Simulation summary

PBEsol on HSE06 geometries gives the (W_{Hf}–V_{O}) defect complex in monoclinic hafnium(IV) oxide (P2_1/c) (charge +1, spin 1/2, on the O site with 4 Hf at a mean 2.20 Å, about C1 symmetry, nucleus: Hf with 7 O at 2.03 to 2.26 Å, 3.55 Å from the atom with the most spin) a net spin on the atom (in its Voronoi cell) of 0.003 electrons.
PBEsol on HSE06 geometries predicts that the point defect Mo_{Si} in beta-carborundum (3C polytype, charge 0, spin 1, about Td symmetry, nucleus: Si with 4 C at 1.88 to 1.89 Å, 5.34 Å from the atom with the most spin, mean of 12 alike) has a net spin on the atom (in its Voronoi cell) of 0.002 electrons.